DFT results

With r2SCAN, we obtain for Mg migration by the vacancy mechanism in NbSi2 in P6222 (on Si's site, paired with a vacancy of Si) a Bader charge on Mg in the most stable configuration of 1.56 e, a magnetic moment of Mg in the lowest-energy state of 0 Bohr magnetons, a ground-state relaxation volume of 5.0 Å3, a nearest magnesium-silicon separation in the lowest-energy state of 2.56 Å and a nearest magnesium-niobium separation in the lowest-energy state of 2.77 Å.

Calculations on a Mg atom (bonded to 7 C, and to As of the surface) of intact adsorbed MgCp2 on bare GaAs(110) (coverage 0.74 per nm²) with r2SCAN on r2SCAN+rVV10 geometries (remark: partly dissociated, with a bond stretched by over 18%) yield a net Bader charge of the magnesium atom in the ground state of 1.62 e, a Bader charge of Mg with the core hole (hole charge included) of 1.83 e and an increase in the adsorbate's Bader electron population with the core hole (an overestimate of the charge transfer) of 0.42.

Calculations on F_{O}–B_{Mg} in rock-salt MgO (q = +2) with r2SCAN yield a mean Bader charge on 2 Mg atoms at 3.6 Å from the defect centre of 1.66 e, a mean Bader charge on 2 O atoms at 3.8 Å from the defect centre of -1.66 e and a Bader partial charge q on one oxygen atom lying 3.9 Å from the defect center of -1.66 e.

With r2SCAN, we obtain for H_{i}–Mg_{Sc} in bixbyite Sc2O3 (charge 0, on the Sc site with 6 O at 2.08 to 2.16 Å, atom: Mg with 1 H at 2.02 Å and 6 O at 2.05 to 2.19 Å, part of the defect) a net Bader charge on Mg in the ground state of 1.69 e.

Calculations on Mg on Ga's site next to interstitial H in zinc-blende GaP in F-43m (charge 0, atom: Mg with 1 H at 1.94 Å and 3 P at 2.39 to 2.42 Å, part of the defect) with r2SCAN yield a net Bader charge on Mg in the ground state of 1.54 e.

Calculations on Mg interstitial in a-Ir45Ta55 (initially placed in the largest voids and relaxed, averaged over sites) with r2SCAN (remark: a learned potential made the glass) yield a QB(Mg), relaxed site of 1.56 e, a Mg Bader volume at the local minimum of 5.0 Å3, a local magnetic moment of Mg in the relaxed position of 0 Bohr magnetons and a nearest-neighbor distance of Mg in the relaxed structure of 2.52 Å.

With r2SCAN, we obtain for vacancy-assisted Mg migration in HfB2 in P6/mmm (occupying the Hf lattice site, associated with a missing Hf atom) a Bader charge on Mg in the most stable configuration of 1.69 e, a magnetic moment of Mg in the lowest-energy state of 0 Bohr magnetons, a ground-state relaxation volume of -3.7 Å3, a nearest magnesium-boron separation in the lowest-energy state of 2.49 Å and a nearest magnesium-hafnium separation in the lowest-energy state of 3.12 Å.

With r2SCAN, we obtain for interstitial Mg diffusion in NbC in Fm-3m a QTAIM (Bader) net atomic charge of Mg at the saddle point of 1.56 e, a m_Mg at the TS of 0 Bohr magnetons, a defect relaxation volume in the saddle-point configuration of 20.1 Å3, a nearest magnesium-carbon distance at the transition state of 1.90 Å and a nearest magnesium-niobium distance at the transition state of 2.21 Å.

Calculations on Mg interstitial in a-ZrB2 (initially placed in the largest voids and relaxed, averaged over sites) with r2SCAN (remark: a learned potential made the glass) yield a QB(Mg), relaxed site of 1.54 e, a Mg Bader volume at the local minimum of 5.2 Å3, a local magnetic moment of Mg in the relaxed position of 0 Bohr magnetons and a nearest-neighbor distance of Mg in the relaxed structure of 2.27 Å.

Calculations on interstitial Mg diffusion in TiSi in Pnma (cell edges ordered b < c < a) with r2SCAN yield a Bader charge on Mg in the most stable configuration of 1.44 e, a magnetic moment of Mg in the lowest-energy state of 0 Bohr magnetons, a ground-state relaxation volume of 24.9 Å3, a nearest magnesium-silicon separation in the lowest-energy state of 2.37 Å and a nearest magnesium-titanium separation in the lowest-energy state of 2.62 Å.

Calculations on a Mg atom (in C5H5Mg; bonded to 5 C, and to 3 O of the surface) of the adsorbed product of the step O-H* + MgCp2 → O-Mg(C5H5)* + CpH on hydroxylated wurtzite ZnO(10-10), with 3.0 terminal OH, 3.0 bridging OH and 3.0 H2O per nm² (coverage 0.75 per nm²) with r2SCAN on r2SCAN+rVV10 geometries (remark: the product may have lower forms) yield a net Bader charge of the magnesium atom in the ground state of 1.68 e, a Bader charge of Mg with the core hole (hole charge included) of 2.24 e and an increase in the adsorbate's Bader electron population with the core hole (an overestimate of the charge transfer) of 0.24.